Formula & Case & Functional & Remark & Result \\
\hline
W(110) on SnO2(100) & - & r2SCAN+rVV10 & the interface didn't stay intact & interlayer distance at the interface 1.28 Å \\
Si channel with an a-Ti0.6Sr0.4O1.6 dielectric & - & dielectric-dependent PBE0 & a learned potential made the glass; this method failed its lab check & calculated forbidden gap width of the dielectric 5.617 eV \\
junction between GaP0.125As0.875 and GaAs, pseudomorphic on GaP0.125As0.875(001) & - & HSE06 with spin–orbit coupling & - & conduction band offset Ec(GaAs) − Ec(GaAs0.875P0.125) -0.060 eV; valence band offset Ev(GaAs0.875P0.125) − Ev(GaAs) -0.070 eV; calculated Eg(GaAs0.875P0.125) 1.466 eV; calculated Eg(GaAs) 1.335 eV \\
Sn on AlN(000-1) & - & r2SCAN & - & interfacial energy per unit area (γ_int) 1.85 J m⁻² \\
zinc sitting on aluminum or gallium sites where the Al0.5Ga0.5As layer meets the underlying GaAs(001) & incorporated dose: 1.56x10^14 at/cm2 & r2SCAN & - & energy for Al-site substitution in the Al0.5Ga0.5As interior with respect to the main interfacial site 0.12 eV; energy for Ga-site substitution in the Al0.5Ga0.5As interior with respect to the main interfacial site 0.12 eV \\
TiN/AlGaAs2(110) Schottky contact & - & r2SCAN & - & interfacial energy per unit area (γ_int) 1.75 J m⁻² \\
TaNi2Ga on AlGaN2(000-1) & - & r2SCAN with HSE06 band edges & this method failed its lab check & n-type SBH 1.82 eV; p-type SBH 2.36 eV \\
junction between Ge and In0.3125Al0.6875As0.5625P0.4375, pseudomorphic on Ge(110) & - & HSE06 with spin–orbit coupling & this method failed a lab check: barrier for electrons & conduction band offset Ec(In0.3125Al0.6875As0.5625P0.4375) − Ec(Ge) 0.073 eV \\
Cmc21 WP2(021) on F-43m ZnS(110) & - & r2SCAN+rVV10 & - & smallest cross-interface atomic separation 2.10 Å; interface dipole potential step ΔV 0.30 eV \\
In2Se3-oct on PbI2 & - & r2SCAN+rVV10 & - & interlayer binding energy 10.07 meV Å⁻²; van der Waals gap 3.593 Å; potential step due to the interface dipole 0.104 eV \\
amorphous Ti0.7Nb0.3O1.56N0.39 on GaN & - & r2SCAN with hybrid band edges & a learned potential made the glass & ΔEv (barrier for holes) 0.177 eV \\
cubic PbS(100)/trirutile MgSb2O6(100) & - & r2SCAN+rVV10 with HSE06 band edges & - & valence band offset Ev(PbS) − Ev(MgSb2O6) 3.77 eV \\
Y_Ti at the C49-TiSi2(021)/Si(110) interface & incorporated dose: 1.19x10^14 at/cm2 & r2SCAN & an idealized interface; this method failed its lab check & electron SBH 0.40 eV; hole barrier height 0.38 eV \\
F-43m BP(111)B on Fm-3m UN2(111) & - & r2SCAN+rVV10 with HSE06 band edges & - & valence band offset Ev(BP) − Ev(UN2) 0.11 eV; conduction band offset Ec(BP) − Ec(UN2) 0.72 eV \\
Lu/In2AsP(001) Schottky contact & - & r2SCAN with HSE06 band edges & this method failed a lab check: a barrier's change between two contacts on one III–V crystal; this method failed a lab check: a barrier's change between two nitrides or other such compounds on Si or Ge & n-type SBH -0.27 eV; p-type SBH 1.02 eV \\
orthorhombic CuTe(001) on top of HfO2(001) [Pbca] & - & r2SCAN+rVV10 & this method failed a lab check: work of separation & interface separation energy 0.32 J m⁻² \\
monolayer BiOCl on Ta2Se & - & r2SCAN+rVV10 & - & unrelaxed work of adhesion 0.276 J m⁻²; equilibrium interlayer distance deq 3.20 Å; work function Φ of the contact 3.756 eV; vacuum level (VL) shift due to the added sheet 0.633 eV \\
trigonal Ni2In3(01-11)/half-Heusler TmNiSb(110) & - & r2SCAN+rVV10 with HSE06 band edges & this method failed a lab check: a barrier's change between two metals on one substrate; 4f levels left out & n-type SBH 0.13 eV; p-type SBH 0.26 eV \\
junction between Ga0.4375Al0.5625As and Ge, pseudomorphic on Ge(110) & - & HSE06 with spin–orbit coupling & - & valence band offset Ev(Al0.5625Ga0.4375As) − Ev(Ge) -0.950 eV; calculated Eg(Al0.5625Ga0.4375As) 1.941 eV; calculated Eg(Ge) 0.716 eV \\
junction between BaSnO3 and KSb0.75Nb0.25O3, pseudomorphic on SrHfO3(001) & - & a dielectric-dependent hybrid with spin–orbit coupling & - & valence band offset Ev(BaSnO3) − Ev(KNb0.25Sb0.75O3) -0.375 eV; calculated Eg(BaSnO3) 3.259 eV; calculated Eg(KNb0.25Sb0.75O3) 2.405 eV \\
orthorhombic SrCaSn(001) on top of cubic C(111) & - & r2SCAN+rVV10 & - & smallest cross-interface atomic separation 2.26 Å \\
Pmc21 AlInN2(100) [wurtzite (11-20)] on Pnnm RuP2(010) & - & r2SCAN+rVV10 with HSE06 band edges & - & valence band offset Ev(AlInN2) − Ev(RuP2) -1.14 eV; conduction band offset Ec(AlInN2) − Ec(RuP2) 0.33 eV \\
junction between GaAs0.5P0.4375Sb0.0625 and Ge, pseudomorphic on GaAs(110) & - & HSE06 with spin–orbit coupling & this method failed a lab check: barrier for electrons & conduction band offset Ec(Ge) − Ec(GaAs0.5P0.4375Sb0.0625) -0.135 eV \\
HfAl3/Ga2AsP(110) Schottky contact & - & r2SCAN with HSE06 band edges & this method failed its lab check & n-type SBH 0.89 eV; p-type SBH 0.92 eV \\
L12 Ni3Si(110) on top of hexagonal Si3N4(10-10) & - & r2SCAN+rVV10 & this method failed a lab check: work of separation & interface separation energy 3.09 J m⁻² \\
cubic ScSb(100) on top of hexagonal InGaO3(11-20) & - & r2SCAN+rVV10 & - & smallest cross-interface atomic separation 2.08 Å; interface dipole potential step ΔV 0.57 eV \\
Si→S substitution at the CoSi2(110)/Si(110) junction interface & incorporated dose: 1.59x10^14 at/cm2 & HSE06 & the contact is strongly strained; an idealized interface; the same calculation in r2SCAN failed its lab check & ΔE_seg (bulk Si → interface) -1.63 eV; ΔE_seg (CoSi2 bulk → interface) -0.51 eV; transfer energy from bulk Si to bulk CoSi2 -1.12 eV \\
Fm-3m Li2Se(110) on Pm-3m CsPbBr3(110) & - & r2SCAN+rVV10 & - & interface separation energy 0.54 J m⁻²; smallest cross-interface atomic separation 2.55 Å; interface dipole potential step ΔV -0.30 eV \\
Ag(111) on YOF(0001) & - & r2SCAN+rVV10 with HSE06 band edges & - & n-type SBH 3.14 eV \\
Nb3Ga2/H-terminated diamond(001) Schottky contact & - & r2SCAN with HSE06 band edges & this method failed its lab check & n-type SBH 4.90 eV; p-type SBH 0.40 eV \\
R-3 Te4O9(0001) on F-43m BN(111)B & - & r2SCAN+rVV10 with HSE06 band edges & - & valence band offset Ev(Te4O9) − Ev(BN) -0.12 eV; conduction band offset Ec(Te4O9) − Ec(BN) -2.29 eV \\
Ta2Si/Si(001) Schottky contact, with P segregated at the interface & - & r2SCAN with HSE06 band edges & this method failed its lab check & n-type SBH 0.31 eV; p-type SBH 0.81 eV \\